Calculated properties

1. Ta3V2C5 in C2/m: GGA-PBEsol density of states N(E) averaged over approximately E_F ± 0.2 eV 0.348 states/eV per atom, G_Hill 218.3 GPa, Young's modulus E in the Hill approximation 531.6 GPa, isotropic Poisson ratio (VRH) 0.218, polycrystalline longitudinal sound velocity 7.259 km/s, aggregate shear-wave velocity V_S 4.361 km/s
2. Al2Ca3Si2 in Immm, No. 71: r²SCAN density of states N(E) averaged over approximately E_F ± 0.2 eV 0.252 states/eV per atom
3. Ba2Bi2Sn in Immm, No. 71: r²SCAN+D3(BJ) density of states N(E) averaged over approximately E_F ± 0.2 eV 0.438 states/eV per atom
4. In2AlAs3 in P-3m1, (10-10) surface, 6.8 Å film: HSE density of states N(E) averaged over approximately E_F ± 0.2 eV 0.126 states/eV per atom
5. IrRhZn4Si2, (11-20) film, about 8 Å thick, with Co for the outermost Ir: GGA-PBEsol density of states N(E) averaged over approximately E_F ± 0.2 eV 0.360 states/eV per atom
6. MoNb2W2 in Fmm2, No. 42, (110)-oriented surface, t_film = 5.2 Å: HSE density of states N(E) averaged over approximately E_F ± 0.2 eV 0.771 states/eV per atom
7. Ge2Ni3Pd3Si in P-62m, No. 189, (10-10)-oriented surface, t_film = 10.7 Å: GGA-PBEsol density of states N(E) averaged over approximately E_F ± 0.2 eV 0.422 states/eV per atom
8. Al2CTi6, (111)-oriented slab, slab thickness of about 14 Å, indexed in the ordered cell, Al atoms nearest the surface replaced with Cd: GGA-PBEsol density of states N(E) averaged over approximately E_F ± 0.2 eV 1.237 states/eV per atom, spin polarisation near the Fermi level -1.57 %, maximum spin magnetic moment on a single atom 0.323 Bohr magnetons
9. FeCo6Ni2, (001) film, about 10 Å thick (on the ordered crystal's own axes): r²SCAN density of states N(E) averaged over approximately E_F ± 0.2 eV 0.879 states/eV per atom, spin polarisation near the Fermi level -69.17 %, maximum spin magnetic moment on a single atom 2.759 Bohr magnetons
10. GeSb2Ti5 in I4/mcm, No. 140, (101)-oriented surface, t_film = 9.2 Å: LDA density of states N(E) averaged over approximately E_F ± 0.2 eV 1.217 states/eV per atom
11. ordered Hf0.5Zr0.5Ga in I4_1md, No. 109, (110)-oriented surface, t_film = 6.8 Å: r²SCAN density of states N(E) averaged over approximately E_F ± 0.2 eV 0.790 states/eV per atom
12. CrMoW, (100)-oriented slab, slab thickness of about 9 Å, indexed in the ordered cell, Cr atoms nearest the surface replaced with Mn: GGA-PBEsol density of states N(E) averaged over approximately E_F ± 0.2 eV 0.907 states/eV per atom, spin polarisation near the Fermi level -16.43 %, maximum spin magnetic moment on a single atom 2.472 Bohr magnetons
13. Hf2VCN2 in P3m1, (11-20) surface, 9.4 Å film: SG4 density of states N(E) averaged over approximately E_F ± 0.2 eV 0.393 states/eV per atom
14. N2Zr3 in Immm, No. 71, (010)-oriented surface, t_film = 9.0 Å: r²SCAN density of states N(E) averaged over approximately E_F ± 0.2 eV 0.361 states/eV per atom
15. MgLa2 in Cmcm, (100) surface, 5.7 Å film: HSE density of states N(E) averaged over approximately E_F ± 0.2 eV 1.096 states/eV per atom
16. Co2Fe3Mn in Cmmm, No. 65, (010)-oriented surface, t_film = 11.9 Å: HSE density of states N(E) averaged over approximately E_F ± 0.2 eV 0.262 states/eV per atom, spin polarisation near the Fermi level -26.60 %, maximum spin magnetic moment on a single atom 3.511 Bohr magnetons
17. Au6Cu5In, (001)-oriented slab, ~13 Å thick ({110} of the parent cubic lattice), outermost Au replaced by Pt: WC density of states N(E) averaged over approximately E_F ± 0.2 eV 0.338 states/eV per atom
18. Fe5Ge in P-3m1, (11-20) surface, 6.0 Å film: SOGGA density of states N(E) averaged over approximately E_F ± 0.2 eV 0.945 states/eV per atom, spin polarisation near the Fermi level -26.51 %, maximum spin magnetic moment on a single atom 2.521 Bohr magnetons
19. AuCa6Sb2 in P-62m, No. 189, (10-10)-oriented surface, t_film = 7.1 Å: GGA-PBEsol density of states N(E) averaged over approximately E_F ± 0.2 eV 0.571 states/eV per atom
20. HfSbY in P4/nmm, No. 129, (100)-oriented surface, t_film = 8.5 Å: HSE density of states N(E) averaged over approximately E_F ± 0.2 eV 0.830 states/eV per atom
21. La8PdSn2, (001)-oriented slab, slab thickness of about 13 Å, indexed in the ordered cell, La atoms nearest the surface replaced with Lu: rMS-RPBEl density of states N(E) averaged over approximately E_F ± 0.2 eV 0.949 states/eV per atom
22. SrZn in Pnma, No. 62, (001)-oriented surface, t_film = 15.5 Å: r²SCAN+D3(BJ)-ATM density of states N(E) averaged over approximately E_F ± 0.2 eV 0.810 states/eV per atom
23. Cu4RuY5, (110)-oriented slab, ≈7 Å thick, Cu → Pd substitution at the outermost Cu sites: GGA-PBEsol density of states N(E) averaged over approximately E_F ± 0.2 eV 0.719 states/eV per atom
24. AsAu2Ca2Sb in P3m1, No. 156: OFR2 density of states N(E) averaged over approximately E_F ± 0.2 eV 0.056 states/eV per atom
25. Al4Co5Fe in P4/mmm, No. 123: HSE density of states N(E) averaged over approximately E_F ± 0.2 eV 0.165 states/eV per atom, spin polarisation near the Fermi level 17.34 %, maximum spin magnetic moment on a single atom 3.233 Bohr magnetons
26. Ag2V3 in I4/mmm, No. 139, (110)-oriented surface, t_film = 6.4 Å: HSE density of states N(E) averaged over approximately E_F ± 0.2 eV 0.478 states/eV per atom
27. CuMgPd2, (110)-oriented slab, ≈11 Å thick, Cu → Au substitution at the outermost Cu sites: HSE density of states N(E) averaged over approximately E_F ± 0.2 eV 0.183 states/eV per atom
28. PtTa5 in Cmmm, No. 65: GGA-PBEsol density of states N(E) averaged over approximately E_F ± 0.2 eV 0.767 states/eV per atom
29. Sc2GeS in R-3m, (10-10) surface, 5.4 Å film: HSE density of states N(E) averaged over approximately E_F ± 0.2 eV 0.427 states/eV per atom
30. ZrIr2In in I4/mmm: v2-sregTM density of states N(E) averaged over approximately E_F ± 0.2 eV 0.248 states/eV per atom, mean Fermi velocity ⟨v_F⟩ 8.115 10⁵ m/s
31. Ag2BiIn3 in Fmm2, No. 42, (110)-oriented surface, t_film = 7.4 Å: HSE density of states N(E) averaged over approximately E_F ± 0.2 eV 0.319 states/eV per atom
32. NbRu5 in Cmmm, No. 65, (100)-oriented surface, t_film = 5.7 Å: vdW-DF3-opt1 density of states N(E) averaged over approximately E_F ± 0.2 eV 1.604 states/eV per atom